Q: What does HSE06-D3(BJ)//r²SCAN+rVV10 give for the reaction N-H* + YCp3 → N-Y(C5H5)2* + CpH (first ligand exchange) on (0001) surface of β-Si₃N₄ covered with NH₂ (6.0 nm⁻²) and NH (6.0 nm⁻²) (1.50 nm² cell)?
A: The E_LUMO of the reacted slab vs. vacuum (any gas-phase product removed) is -1.52 eV.

Task: estimate the HSE06-D3(BJ)//r²SCAN+rVV10 result for the reaction O-H* + Ta(OEt)5 → O-Ta(OEt)4* + EtOH (first ligand exchange) on α-cristobalite SiO2(101) with 4.9 single silanols per nm² (1.63 nm² cell).
Answer: E_LUMO of the reacted slab vs. vacuum (any gas-phase product removed) -1.14 eV